First-principles data

Task: estimate the PBEsol result for V2AlO [P63/mmc] (remark: without LO-TO splitting).
Answer: highest-frequency Γ mode without LO–TO splitting 567 cm⁻¹

Task: estimate the LDA result for AlBi3Ga3P [No. 38].
Answer: lowest optical phonon frequency at Γ (imaginary shown as negative) 28.76 cm⁻¹

Task: estimate the PBEsol result for BeZnS2 [P-4m2] (+1.5% uniaxial strain along [001]).
Answer: calculated Eg 2.87 eV

Task: estimate the LDA result for ordered Rb0.8K0.2H [No. 166].
Answer: lowest optical phonon frequency at Γ (imaginary shown as negative) 38.16 cm⁻¹

Q: What does r2SCAN give for AuInNi [No. 216]?
A: The cell parameter a is 6.007 Å, the theoretical density is 11.35 g/cm³ and the average nearest-neighbor distance is 2.601 Å.

Q: What does HSE06 give for AlGa6La [No. 123] (remark: without LO-TO splitting)?
A: The highest-frequency Γ mode without LO–TO splitting is 288 cm⁻¹.

Q: What does r2SCAN give for CsKPbF6 [P3m1] (remark: without LO-TO splitting)?
A: The highest-frequency Γ mode without LO–TO splitting is 507 cm⁻¹.

Q: What does r2SCAN give for half-Heusler AsHfRh?
A: The me* is 0.22 m_0.

Q: What does LDA give for ordered LuIn0.5Ga0.5N2 [No. 38]?
A: The calculated Eg is 0.96 eV.

Q: What does PBEsol give for CsNa2BiBr6 [R3] (-2.4% biaxial strain in the (0001) plane)?
A: The volume per atom is 33.9 Å³/atom.

Q: What does v2-sregTM give for CoFe5 [No. 65] (on the lattice of Fe5Ir)?
A: The D(E) averaged from about 0.2 eV below to about 0.2 eV above EF is 0.563 states/eV per atom, the degree of spin polarisation around EF is -38.92 % and the maximum site-projected spin moment is 2.670 μ_B.

Q: What does PBEsol+D3(BJ) give for ordered BaMgTe1.5Se0.5 [No. 6]?
A: The hole conductivity effective mass (directional harmonic mean) is 0.274 m_0 and the ΔE_mix vs. R3m BaMgTe2 and R3m BaMgSe2 is 6.944 meV/atom.

Q: What does rev-vdW-DF2+U give for Mo2InGaO6 [Pm]?
A: The D(E) averaged from about 0.2 eV below to about 0.2 eV above EF is 0.060 states/eV per atom and the maximum site-projected spin moment is 1.864 μ_B.

Task: estimate the PBEsol result for CsO2Tl [No. 166] (-2.25% biaxial strain in the (0001) plane, other dimensions held).
Answer: lowest optical phonon frequency at Γ (imaginary shown as negative) 55.42 cm⁻¹, mean electronic dielectric constant ε∞ 5.548 and direction-averaged n(0) 2.356

Task: estimate the r2SCAN result for SSe3Te2Zr3 [No. 156] (remark: doubtful: it includes the strain energy of another functional's geometry).
Answer: E_form -1.44 eV atom⁻¹

Task: estimate the rev-vdW-DF2 result for HgI4Pb2 [No. 12].
Answer: bulk modulus B0 6 GPa